Calculated properties

* argon–thallium neutral-atom pair in isolation, lowest-energy state found, with respect to the isolated atoms: scalar-relativistic LDA (remark: not checked against measurements; lacks spin-orbit coupling, which matters here) interaction energy at a separation of 1 Å 169.3 eV, interaction energy at a separation of 1.1 Å 112.9 eV, interaction energy at a separation of 1.2 Å 76.57 eV, interaction energy at a separation of 1.3 Å 52.39 eV, interaction energy at a separation of 1.4 Å 36.04 eV, interaction energy at a separation of 1.5 Å 24.88 eV
* beryllium–gold neutral-atom pair in isolation, lowest-energy state found, with respect to the isolated atoms: scalar-relativistic Hartree-Fock (remark: not checked against measurements) interaction energy at a separation of 0.45 Å 703.0 eV, interaction energy at a separation of 0.5 Å 516.5 eV, interaction energy at a separation of 0.6 Å 296.0 eV, interaction energy at a separation of 0.7 Å 178.8 eV, interaction energy at a separation of 0.8 Å 110.8 eV, interaction energy at a separation of 0.9 Å 68.03 eV
* an isolated pair of neutral F and Sb atoms, lowest electronic state found, relative to the separate atoms: scalar-relativistic ωB97M-V (remark: not checked against measurements) interaction energy at a separation of 1.8 Å -4.012 eV
* an isolated pair of neutral Ti and Sn atoms, lowest electronic state found, relative to the separate atoms: scalar-relativistic PBE0 (remark: not checked against measurements) interaction energy at a separation of 1.2 Å 71.52 eV, interaction energy at a separation of 1.3 Å 47.72 eV, interaction energy at a separation of 1.4 Å 31.74 eV, interaction energy at a separation of 1.5 Å 20.83 eV, interaction energy at a separation of 1.6 Å 13.60 eV, interaction energy at a separation of 1.8 Å 5.396 eV
* krypton–zirconium neutral-atom pair in isolation, lowest-energy state found, with respect to the isolated atoms: scalar-relativistic MP2 (remark: not checked against measurements) interaction energy at a separation of 2.4 Å 1.111 eV, interaction energy at a separation of 2.6 Å 0.590 eV, interaction energy at a separation of 2.8 Å 0.360 eV, interaction energy at a separation of 3 Å 0.248 eV
* selenium–hafnium neutral-atom pair in isolation, lowest-energy state found, with respect to the isolated atoms: scalar-relativistic ωB97M-V (remark: not checked against measurements) interaction energy at a separation of 0.8 Å 495.2 eV, interaction energy at a separation of 0.9 Å 305.3 eV
* gallium–technetium neutral-atom pair in isolation, lowest-energy state found, with respect to the isolated atoms: scalar-relativistic LDA (remark: not checked against measurements) interaction energy at a separation of 0.7 Å 599.0 eV, interaction energy at a separation of 0.8 Å 354.9 eV, interaction energy at a separation of 0.9 Å 219.4 eV, interaction energy at a separation of 1 Å 137.9 eV, interaction energy at a separation of 1.1 Å 87.00 eV, interaction energy at a separation of 1.2 Å 54.94 eV
* an isolated pair of neutral Ne and Si atoms, lowest electronic state found, relative to the separate atoms: scalar-relativistic Hartree-Fock (remark: not checked against measurements) interaction energy at a separation of 0.8 Å 86.70 eV, interaction energy at a separation of 0.9 Å 50.82 eV, interaction energy at a separation of 1 Å 30.47 eV, interaction energy at a separation of 1.1 Å 18.78 eV, interaction energy at a separation of 1.2 Å 11.94 eV, interaction energy at a separation of 1.3 Å 7.853 eV